r2SCAN run on Mg3Hf2TiN6 in C2/m (remark: has imaginary modes; without LO-TO splitting) finished: maximum zone-center phonon frequency (no LO-TO splitting) = 695 1/cm
r2SCAN run on BiTlP2S6 in P21, No. 4 (remark: without LO-TO splitting) finished: maximum zone-center phonon frequency (no LO-TO splitting) = 652 1/cm
r2SCAN run on Ca2Mg5Si8O24H2 in C2/m, No. 12 (remark: without LO-TO splitting) finished: maximum zone-center phonon frequency (no LO-TO splitting) = 3839 1/cm
r2SCAN run on Nb2O3 (niobium sesquioxide) in R-3, No. 148 (remark: without LO-TO splitting) finished: maximum zone-center phonon frequency (no LO-TO splitting) = 717 1/cm
r2SCAN+U run on SnMnF4 in P-1, No. 2 (remark: without LO-TO splitting) finished: maximum zone-center phonon frequency (no LO-TO splitting) = 452 1/cm
r2SCAN run on LaGaO3 in Pm-3m (remark: has imaginary modes; without LO-TO splitting) finished: maximum zone-center phonon frequency (no LO-TO splitting) = 655 1/cm
r2SCAN run on x-C2S (remark: without LO-TO splitting) finished: maximum zone-center phonon frequency (no LO-TO splitting) = 996 1/cm
r2SCAN run on HfSr4O6 in R-3c, No. 167 (remark: without LO-TO splitting) finished: maximum zone-center phonon frequency (no LO-TO splitting) = 627 1/cm
r2SCAN run on rhombohedral dichromium triselenide (remark: without LO-TO splitting) finished: maximum zone-center phonon frequency (no LO-TO splitting) = 287 1/cm
r2SCAN run on Y5Mg24 in I-43m (remark: without LO-TO splitting) finished: maximum zone-center phonon frequency (no LO-TO splitting) = 287 1/cm
r2SCAN run on PuB6 (plutonium hexaboride) in Pm-3m, No. 221 (remark: without LO-TO splitting) finished: maximum zone-center phonon frequency (no LO-TO splitting) = 1312 1/cm
r2SCAN+U+rVV10 run on TiAl2Br8 in Pnnm, No. 58 (remark: without LO-TO splitting) finished: maximum zone-center phonon frequency (no LO-TO splitting) = 460 1/cm
r2SCAN+rVV10 run on Ca2Ba2Sb2S in I4/mmm, No. 139 (remark: has imaginary modes; without LO-TO splitting) finished: maximum zone-center phonon frequency (no LO-TO splitting) = 394 1/cm
r2SCAN+rVV10 run on ZrBa2Se4 in I4/mmm, No. 139 (remark: has imaginary modes; without LO-TO splitting) finished: maximum zone-center phonon frequency (no LO-TO splitting) = 248 1/cm
r2SCAN run on W3Mo in Fm-3m (remark: without LO-TO splitting) finished: maximum zone-center phonon frequency (no LO-TO splitting) = 225 1/cm
r2SCAN run on Rh2TbGe2 in I4/mmm, No. 139 (remark: without LO-TO splitting) finished: maximum zone-center phonon frequency (no LO-TO splitting) = 273 1/cm